Simulation summary

compound, system, method, remark, result
outward migration of carbon at the Co/Si-terminated (110) surface of CoSi2, "1.2 C/nm², most stable site at 2.15–4.3 Å depth → most stable site at depth ≤ 2.15 Å", rev-vdW-DF2 + harmonic transition-state theory, "not checked against measurements; metastable, as a structure with a displaced host atom lies lower; a lower route may have been missed; a lower minimum on the inner side makes the barrier from there higher", common logarithm of the first-order rate constant (s⁻¹) at 200 °C 7.8; common logarithm of the first-order rate constant (s⁻¹) at 300 °C 8.7; common logarithm of the first-order rate constant (s⁻¹) at 400 °C 9.4
"a-SiBCN (8 at.% H, Si28B24N54C8H10 supercell)", "reaction B-N + HF → B-F + H-N of one molecule with one B-N bond, a single typical 1.43 Å bond between the attacked B (bound to 3 N) and the leaving N (bound to 3 B, angles to the bond 111° and 123°)", transition-state theory on r²SCAN+rVV10, not checked against measurements; the glass is a bond-switching model; this glass's gap and easiest reactions may be those of defects; the attacked bond doesn't fully break; no tunnelling or back reaction, "log10 rate coefficient (s⁻¹, molecule already at the bond, 400 °C) 1.6; lg r at 400 °C (reaction frequency r per bond in s⁻¹, gas uptake equilibrated at 1 bar) 1.0; log10 rate coefficient (s⁻¹, molecule already at the bond, 900 °C) 6.1; lg r at 900 °C (reaction frequency r per bond in s⁻¹, gas uptake equilibrated at 1 bar) 3.1"
N diffusing outward at the Mo(110) surface, "N adlayer at 10.7 at./nm² (6 at./cell), only the most weakly held atom starting below the surface, from its energetically preferred site within a depth of 2.15 Å to its preferred surface site", r²SCAN+rVV10 + harmonic transition-state theory on rescaled rev-vdW-DF2 geometries and vibrations, not checked against measurements; the saddle leads to a state with another adatom moved, common logarithm of the first-order rate constant (s⁻¹) at 200 °C -5.2; common logarithm of the first-order rate constant (s⁻¹) at 300 °C -2.0; common logarithm of the first-order rate constant (s⁻¹) at 400 °C 0.2
silicon-rich hydrogenated amorphous silicon nitride (SiN:H) with 13% H (modelled as Si52N56H16), "reaction Si-Si + HF → Si-F + H-Si of one molecule with one Si-Si bond, at one 2.6 Å bond picked for a low transition state, with the attacked Si bonded to 2 N and 2 Si, and the leaving Si to 1 N and 3 Si at angles of 109°, 112° and 126° to the bond", transition-state theory on r²SCAN+rVV10, not checked against measurements; the glass is a bond-switching model; may be several orders of magnitude too high; no tunnelling or back reaction, "log10 rate coefficient (s⁻¹, molecule already at the bond, 25 °C) -1.9; lg r at 25 °C (reaction frequency r per bond in s⁻¹, gas uptake equilibrated at 1 bar) -1.9"
a-MgAl2O4, "reaction Al-O + H2O → Al-OH + H-O of one molecule with one Al-O bond, one site chosen for a low-lying TS, bond length 1.84 Å, attacked Al neighbors: 5 O, leaving O neighbors: 2 Al + 1 Mg, angles to the bond: 94°, 141°", transition-state theory on r²SCAN+rVV10, "not checked against measurements; a learned potential made the glass; other bonds change too; may be several orders of magnitude too high; the search is unsure in glasses with a metal; includes the molecule's move from another atom, where it may react more easily; leaves out any barrier to the bond's final parting; no tunnelling or back reaction", "log10 rate coefficient (s⁻¹, molecule already at the bond, 25 °C) 5.5"
gas-phase reaction AlH2Br → AlBr + H2, -, transition-state theory on r²SCAN-D4//PBE0-D3(BJ) with Lindemann falloff, the same calculation in ωB97M-V missed its lab check on main-group rates; the program warned about an electronic state, base-10 logarithm of the reaction rate constant in s⁻¹ at 300 °C in N2 at 100 Pa -14.8
outward diffusion of H at the Ir(100) surface, "1.7 H atoms/nm², from its most stable site 2.15 to 4.3 Å deep to that up to 2.15 Å deep, no tunneling", r²SCAN+rVV10 + harmonic transition-state theory on rescaled rev-vdW-DF2 geometries and vibrations, "the real surface reconstructs, unlike this one", common logarithm of the first-order rate constant (s⁻¹) at 200 °C 6.6; common logarithm of the first-order rate constant (s⁻¹) at 300 °C 7.6; common logarithm of the first-order rate constant (s⁻¹) at 400 °C 8.3
the gas-phase reaction cyclo[CH(SiI3)CHCHCHCH] → cyclo[C(SiI2)CHCHCHCH] + HI, -, transition-state theory on r²SCAN-D4//PBE0-D3(BJ) with Lindemann falloff, the same calculation in ωB97M-V missed its lab check on main-group rates; the saddle lies below the separated products, base-10 logarithm of the reaction rate constant in s⁻¹ at 300 °C in N2 at 100 Pa -8.6